Computed values

With PBEsol, we obtain for half-Heusler ErNiSb (No. 216) an E_form of -0.85 eV per atom.
With PBEsol, we obtain for orthorhombic Ni2 O8 P1 Sb1 (No. 44) a frequency of the lowest Γ-point optical mode (negative values denote imaginary frequencies) of 73.49 cm^-1.